diamond cubic Si, interstitial silicon paired with a substitutional arsenic atom (Siᵢ–As_{Si}), net spin 1 μB at charge +2 and 0 μB at charge +1, in a metastable form at charge +1 by HISS (remark: one charge is never the lowest (negative U); it has rearranged away from the named sites; the pair isn't bound at some charges) → mass-weighted displacement ΔQ between the charge states (+2/+1) 2.70 amu^½ Å, largest displacement of an atom between the charge states (+2/+1) 0.48 Å
wurtzite AlN, platinum dopant on an aluminum site (Pt_{Al}), net spin 1 μB at charge +2 and 2 μB at charge +1 by HISS → mass-weighted displacement ΔQ between the charge states (+2/+1) 1.40 amu^½ Å, largest displacement of an atom between the charge states (+2/+1) 0.13 Å
4H-SiC, scandium dopant on a silicon site paired with a scandium dopant on a silicon site (Sc_{Si}–Sc_{Si}), on the quasi-cubic site of Si and the quasi-cubic site of Si, net spin 1 μB at charge -1 and 0 μB at charge -2 by hybrid DFT (HSE06) (remark: the pair isn't bound at some charges) → mass-weighted displacement ΔQ between the charge states (-1/-2) 0.85 amu^½ Å, largest displacement of an atom between the charge states (-1/-2) 0.08 Å